DFT results

C (Fd3̄m), (Hᵢ–B(C)) defect complex, total magnetization (μB): 0 for q = 0, 1 for q = -1 / hybrid DFT (HSE06) (remark: the pair isn't bound at some charges; such energies were too low in their lab check) / vertical optical ionization energy, electron to the conduction band, initial charge state -1 2.69 eV / vertical photoluminescence energy for hole capture at charge -1 2.61 eV
the reaction SiH2I2* → SiH2I* + I* on Si-terminated tetragonal MoSi2(112) precovered with 9.7 CO per nm², 1.24 nm² cell / harmonic transition-state theory on rev-vdW-DF2 (remark: this method missed its lab check on clean surfaces' barriers; the layer has a lower arrangement that the search missed; the barrier may be too high, as the path starts above the reactants' lowest state; the surface itself rearranges; counts from the reactant's rearranged layer; the top may be too high, as its layer is in a higher form than the reactant's; may include a further rebuilding of the surface) / log10 of the reactive sticking coefficient at 300 °C, neglecting site blocking by the layer -17.7
polar o-phase (Pca21) Hf₀.₅Zr₀.₅O₂ (111) layer between two grounded Rh (111) contacts, 6 cation planes thick, ordered alloy, fcc Rh strained to fit the film, abrupt single-domain model, polarization counted from cubic fluorite, with 1/2 O removed for each outermost cation at its top interface, polarized toward the top interface, at the interface that the polarization points toward / r²SCAN+rVV10 (remark: not checked against measurements) / areal number density of film Zr to electrode Rh contacts 15.5 per nm² / minimum d(Zr–Rh) across the interface (film Zr, electrode Rh) 2.58 angstrom / average contact length d_avg from zirconium in the film to rhodium in the electrode 3.00 angstrom
step in which adsorbed CHC(O)CHC(O)O and adsorbed O react to give adsorbed CC(O)CHC(O)O and adsorbed OH on Rh(100) / rev-vdW-DF2 / d(C–H) at the transition state for the bond being cleaved 1.36 angstrom / r(H···O) of the newly forming bond in the transition structure 1.30 angstrom / rigid-slab imaginary frequency at the first-order saddle point, given as a positive number 1608 cm⁻¹ / net adsorbate charge at the transition state from Bader analysis -1.81 e / zero-point energy contribution to the forward activation barrier -0.11 eV
hexagonal La2O3 (P-3m1), N on O's site, net spin 0 μB at charge +1 and 1 μB at charge 0, in a metastable form at charge +1 / HSE06 + one-dimensional multiphonon theory (remark: one charge is never the lowest (negative U); a lower electronic state was found; the host also self-traps holes; such values missed their lab check badly, and real capture can be far faster) / hole capture cross section by direct multiphonon emission at room temperature for the defect in charge state 0 2.4e-17 cm² / hole capture cross section by direct multiphonon emission at 150 K for the defect in charge state 0 2.3e-18 cm² / hole capture cross section by direct multiphonon emission at 450 K for the defect in charge state 0 6.6e-17 cm² / hole trapping coefficient at room temperature via direct multiphonon emission, trap charge state 0 prior to capture 1.9e-10 cm³/s / Ea(σp) near 300 K, q = 0 before capture 0.08 eV
AlN(101̄0) slab with a single H adsorbed on every top-layer N and a single OH on every top-layer Al, band of the symmetric Si-C stretch of CH3 bonded to Si (one mode per cell) at the reacting site after the step O-H* + SiMe3(NMe2) → O-SiMe3* + HNMe2, slab model with a cell area of 0.9 nm² / r²SCAN+rVV10 (remark: the product may have lower forms) / mean bond distance of the stretching bonds 1.869 angstrom / longitudinal Cartesian force constant between the bonded atoms 14.6 eV/Å² / portion of the band attributable to the stated motion 58 %
c-BN, point defect Pdᵢ / DFT (r2SCAN) (remark: may be far off, from a poor partition) / Q_Bader(Pd), q = +3 0.02 e / Q_Bader(Pd), q = +2 -0.12 e / Q_Bader(Pd), q = 0 -0.03 e / Q_Bader(Pd), q = -2 -0.04 e
amorphous Si₂N₂O terminated with 1.7 NH₂, 3.4 OH and 3.4 NH groups per nm², etch step (*NH)2(*O)Si(OH) + HF(g) + NH3(g) → (*NH)2(*O)SiF + H2O(g) + NH3(g) (HF replacing OH, with NH3 as the proton's relay), cleavage of the 1.62 Å bond of the Si initially coordinated by O at 1.62 and 1.66 Å and N at 1.70 and 1.73 Å, cell area 1.18 nm² / r²SCAN+rVV10 (remark: this method missed its lab check on barriers; a higher saddle may lie on the way; its edge-sharing tetrahedra may be unusually reactive; one patch of a glass that a learned potential made; one site of one small amorphous model; the saddle covers only a later part of the step; the saddle covers only part of the step; the surface is metastable, as it has a lower form) / ΔE‡_rev (adsorbed products → TS) 0.71 eV